DFT results

GeSi₄C₄Sn (#156), +0.75% (0001) biaxial strain by rev-vdW-DF2 -> relative change in the (0001) interplanar spacing -0.151 %
2H-silver, -2.4% (0001) biaxial strain by PBE -> relative change in the (0001) interplanar spacing 1.997 %
InGa3Te4 (P3m1), +1.6% biaxial strain in the (0001) plane by PBE+D3(BJ) -> relative change in the (0001) interplanar spacing -1.395 %
InGaAl2O6 (R3), -0.8% biaxial strain in the (0001) plane by PBE -> relative change in the (0001) interplanar spacing 0.513 %
ordered Si₃.₅Ge₁.₅C₂ (#160), -2.25% (0001) biaxial strain by PBE -> relative change in the (0001) interplanar spacing 1.401 %
MnFe₂Ni₉ (#164), +4.5% (0001) biaxial strain by PBE -> relative change in the (0001) interplanar spacing -2.464 %
Co₅Pt₂Cu (#156), +0.5% (0001) biaxial strain by PBEsol -> relative change in the (0001) interplanar spacing -0.346 %
VSn₂S₃Se₃ (#156), -2% (0001) biaxial strain by PBE+D3(BJ) -> relative change in the (0001) interplanar spacing 1.752 %
MgZn (P63/mmc), +1% biaxial strain in the (0001) plane by PBEsol -> relative change in the (0001) interplanar spacing -0.962 %
Mg₂GeSiO₆ (#146), -2% (0001) biaxial strain by PBEsol -> relative change in the (0001) interplanar spacing 1.052 %
ordered Cd₀.₅Zn₀.₅S (#156), +2% (0001) biaxial strain by PBEsol -> relative change in the (0001) interplanar spacing -1.481 %
Mo₄Cr₄CN₇ (#156), -2% (0001) biaxial strain by PBE (remark: doubtful) -> relative change in the (0001) interplanar spacing 1.050 %